| Formula | Space group | Case | Method | Result |
|---|---|---|---|---|
| OsKF₆(112̄0) surface | R3̄ | 11.3 Å film | vdW-DF-C09 | IP 7.0 eV |
| BaIr4Si4 | I4/m | (001) surface, 8.2 Å film | LDA | WF 4.4 eV |
| ordered Ta₀.₇₅Nb₀.₂₅NiSi | Pm | - | SevenNet-l3i5 (machine-learned potential) | cell volume per atom 14 Å³ per atom |
| Ti3ZrO | Pm-3m | - | PBEsol | DOS near EF (about ±0.4 eV) 0.921 states/eV per atom |